Simulation summary

We ran HSE06 on Cr_B in c-BN (charge -1, spin 2, about Cs symmetry, nucleus: B with 4 N at 1.51 to 1.58 Å, 2.61 Å from the atom with the most spin, mean of 2 alike) (remark: in a test radical the isotropic part was over 25% off the all-electron value) and found that its principal ¹¹B hyperfine value (smallest in size) is 3.20 MHz, its principal ¹¹B hyperfine value (middle in size) is 3.41 MHz, its principal ¹¹B hyperfine value (largest in size) is 6.82 MHz and its core-polarization part of the isotropic ¹¹B hyperfine coupling is -0.19 MHz.